DFT results

## BN(C(CH3)(NCH3))(CH3)_ad → Me-amd_ad + B_ad at the ruthenium (10-11) surface, Me-amd: N,N'-dimethylacetamidinate
harmonic transition-state theory on r²SCAN+rVV10//rev-vdW-DF2 results
remark: the same calculation in rev-vdW-DF2 missed its lab check on barriers
log10 of the forward rate constant in s⁻¹ (200 °C): 2.9
log10 of the forward rate constant in s⁻¹ (300 °C): 4.5
log10 of the forward rate constant in s⁻¹ (400 °C): 5.7
log10 of the backward rate constant in s⁻¹ (300 °C, per site at unit coverages): 2.9

## the reaction CH2C(O)O* + O* → CHC(O)O* + OH* on Mo(321)
harmonic transition-state theory on r²SCAN+rVV10//rev-vdW-DF2 results
remark: the same calculation in rev-vdW-DF2 missed its lab check on barriers
log10 of the forward rate constant in s⁻¹ (200 °C, per site at unit coverages): 0.1
log10 of the forward rate constant in s⁻¹ (300 °C, per site at unit coverages): 2.4
log10 of the forward rate constant in s⁻¹ (400 °C, per site at unit coverages): 3.9
log10 of the backward rate constant in s⁻¹ (300 °C, per site at unit coverages): 5.1

## the reaction CF3C(O)2CHC(CF3)O* → hfac* + O* on Rh(211), hfac: hexafluoroacetylacetonate
harmonic transition-state theory on rev-vdW-DF2 results
remark: this method missed its lab check on barriers
log10 of the forward rate constant in s⁻¹ (200 °C): 9.5
log10 of the forward rate constant in s⁻¹ (300 °C): 10.3
log10 of the forward rate constant in s⁻¹ (400 °C): 10.8
log10 of the backward rate constant in s⁻¹ (300 °C, per site at unit coverages): 2.0

## dissociation of adsorbed SiH3F into adsorbed SiH2F and H on Ir(211)
harmonic transition-state theory on optB88-vdW//rev-vdW-DF2 results
remark: the same calculation in rev-vdW-DF2 missed its lab check on barriers; it probably has a faster way to split; no saddle was found on the path
log10 of the forward rate constant in s⁻¹ (200 °C): 12.8
log10 of the forward rate constant in s⁻¹ (300 °C): 12.9
log10 of the forward rate constant in s⁻¹ (400 °C): 12.9
log10 of the reaction probability per collision from the gas (300 °C): 0.0